Simulation summary

r²SCAN + spin-orbit coupling predicts that GaPO3S [P1] has a valence-band spin splitting of 0.00 meV and a SOC-induced conduction-band spin splitting of 0.00 meV.

DFT (r2SCAN) gives Y3Pt2AgIn3 [P-62m, no. 189] an yttrium electric field gradient (Vzz) of 5.52 ×10²¹ V/m², an EFG asymmetry parameter η at the Y site of 0.09, a silver electric field gradient (Vzz) of 5.67 ×10²¹ V/m², an EFG asymmetry parameter η at the Ag site of 0.00, an indium electric field gradient (Vzz) of -10.3 ×10²¹ V/m² and an EFG asymmetry parameter η at the In site of 0.38.

DFT (r2SCAN) predicts that Pd9Ga2Bi [P4/mmm, no. 123] has an electron occupation of the 4d subshell per palladium atom of 9.3, a Pd 4d-band center vs. EF (occupied states) of -2.66 eV, an electron occupation of the 4s subshell per gallium atom of 1.2, a Ga 4s-band center vs. EF (occupied states) of -6.33 eV, an electron occupation of the 4p subshell per gallium atom of 1.9 and a Ga 4p-band center vs. EF (occupied states) of -3.79 eV.

DFT (r2SCAN) predicts that Zr6PtBi [Pm-3, no. 200] has an avg. Bader vol. (Zr) of 18.4 Å³, an avg. Bader vol. (Pt) of 30.9 Å³ and an avg. Bader vol. (Bi) of 30.4 Å³.

DFT (r2SCAN) gives HfWCr4 [F-43m, no. 216] an atomic volume of 13.7 A^3/atom.

r²SCAN+U gives Ca2BiMnO6 [Cmc21, no. 36] an electron mass parallel to the a-axis of 9.1 m_e, a me* along c of 11 m_e and a me* along b of 28 m_e.

r²SCAN+rVV10 gives Tl2GeOS2 [P-1] an atomic volume of 24.1 A^3/atom.

DFT (r2SCAN) predicts that DyAu2Si2 [I4/mmm, no. 139] has an imaginary part of the interband dielectric function at 3 eV of 18 and an imaginary part of the interband dielectric function at 5 eV of 7.1.

r²SCAN+rVV10 gives Ba2CaPd4Sb3 [P-4m2, no. 115] an intensity reflection coefficient at 450 nm of 34 %, an intensity reflection coefficient at 550 nm of 34 %, an intensity reflection coefficient at 633 nm of 48 % and an intensity reflection coefficient at 650 nm of 49 %.

DFT (r2SCAN) predicts that ScZr3P4 [P2/c] has an imaginary part of the interband dielectric function at 3 eV of 11 and an imaginary part of the interband dielectric function at 5 eV of 9.7.

r²SCAN+rVV10 gives AlSnSe [R-3m] a mean Bader charge on aluminum atoms of 1.93 e, a mean Bader charge on tin atoms of -0.46 e and a mean Bader charge on selenium atoms of -1.46 e.

r²SCAN+rVV10 predicts that Ba2Pd4Bi3As [P-4m2, no. 115] has a width of the hyperbolic frequency range of 0.00 eV and an absorptive part ε2 of the interband dielectric function averaged from 800 to 2500 nm of 31.

DFT (r2SCAN) predicts that GdRuO4 [C2/c, no. 15] has a maximum local spin magnetic moment μ_spin within a sphere of 6.85 μ_B.

DFT (r2SCAN) predicts that Sc3Nb2WC6 [C2/m, no. 12] has an intensity reflection coefficient at 450 nm of 41 %, an intensity reflection coefficient at 550 nm of 45 %, an intensity reflection coefficient at 633 nm of 48 % and an intensity reflection coefficient at 650 nm of 48 %.

DFT (r2SCAN) predicts that Cu5Si2Se7 [C2, no. 5] has a formation enthalpy of -0.36 eV per atom.

DFT (r2SCAN) gives CoNi2 [C2/m] a smallest nickel–nickel separation d_min of 2.44 Å, a smallest cobalt–cobalt separation d_min of 2.45 Å and a shortest Co–Ni bond length of 2.45 Å.